HgPtCl6 [C2/m], +1.5% uniaxial strain along [001] | HSE06+D3 | distance from Hg to its farthest first-shell neighbor: 2.953 Å | strain averaged over the two transverse directions: -0.447 %
BeHgZnS3 [Imm2] | DFT (r2SCAN) | distance from Hg to its farthest first-shell neighbor: 2.539 Å
HgSeSn [Cmme], at 3 GPa | DFT (r2SCAN) | distance from Hg to its farthest first-shell neighbor: 3.434 Å | (V − V0)/V0: -8.211 %
Mg2Cd2HgTe5 [Imm2], +0.8% biaxial strain in the (100) plane | DFT (r2SCAN) | distance from Hg to its farthest first-shell neighbor: 2.863 Å | strain along the (100) plane normal: -0.712 %
ordered Cd₀.₆Hg₀.₄S₀.₈Te₀.₂ [Imm2], +1.5% biaxial strain in the (100) plane | DFT (r2SCAN) | distance from Hg to its farthest first-shell neighbor: 2.811 Å | strain along the (100) plane normal: -1.427 %
ordered BeHgS₀.₅Te₁.₅ [Pmm2], -3% biaxial strain in the (001) plane | hybrid DFT (HSE06) | distance from Hg to its farthest first-shell neighbor: 2.783 Å | strain along the (001) plane normal: 3.045 %
Br₄GaHg [P1̄], at 3 GPa | r2SCAN+D3(BJ) | distance from Hg to its farthest first-shell neighbor: 2.636 Å | (V − V0)/V0: -13.44 %